Simulation summary

We ran a mean-field microkinetic model on rev-vdW-DF2 (worse than guessing on published processes) on thermal ALD of Cu on Cu(111) from Cu(P(CH3)3)Cp, then O2, then NH3 (doses: 10 Pa for 2 s then 100 Pa for 10 s then 100 Pa for 10 s, with 5 s purges) (remark: this model missed its lab check; the precursor already loosens a ligand as it lands; the model has no sink for the precursor's carbon, so any that stays limits growth; saturation is unsure, as dense layers rebuild the surface; no growth of Cu, with solid Cu3N (which is unstable to its elements at 300 °C, and so stands for an impure film) favoured; that may be false, as this functional puts deposition too far uphill; not yet steady) and found that its net Cu gain per ALD cycle at a substrate temperature of 200 °C is 0.028 atoms/nm².